formula, system, theory, remark, result
Mo substituting for Sc at the Σ5 (310)[001] symmetric tilt grain boundary in L12 Al3Sc, "substituting for Sc 1.9 Å from the boundary plane, one solute atom per 1.06 nm²", r²SCAN, not checked against measurements, "segregation energy E_seg (zero: solute substituting in bulk Al₃Sc, negative: bound) -0.55 eV"
"Al_Sc substitutional defect at the coincidence-site interface of Al₃Sc(111) and TiN(111), the latter N-terminated", "interface supercell with 1:4 surface cells, twist 0°, TiN strain components -3.4% and -3.4%, 1 antisite atom per 0.87 nm²", GGA-PBEsol, "not checked against measurements; an idealized interface, with no sites tried inside the TiN", "lowest segregation energy, referenced to a substitutional site in bulk Al₃Sc (negative values favour segregation) -1.10 eV"